Crystal  Space group  Method  Remark  Excess enthalpy over a mechanical mixture of Amm2 KNbO3 and Amm2 KTaO3 [meV atom⁻¹]
K2TaNbO6  #44  PET-OMAD-S (machine-learned potential)  doubtful: the cell and its end members may not have kept one structure  2.847